CsFe2PdBr8 (P1) | r2SCAN+U+rVV10 | magnetic moment: 0.58 μB per atom
LaBaNaBr₆ (P3̄1c) | r2SCAN+rVV10 | cell volume per atom: 37.1 Å³/atom
BaSrYSbO6 (P222) | r2SCAN | Ba 5p orbital occupancy per atom: 5.9 | barium 5p band centre (filled states only, valence band top at zero): -10.50 eV | Y 4d orbital occupancy per atom: 1.3 | yttrium 4d band centre (filled states only, valence band top at zero): -2.40 eV | Sb 5s orbital occupancy per atom: 0.7 | antimony 5s band centre (filled states only, valence band top at zero): -7.22 eV
Ni₃HfSc₂ (Cmmm) | r2SCAN | average interband contribution to Im(ε) in the 800–2500 nm range: 21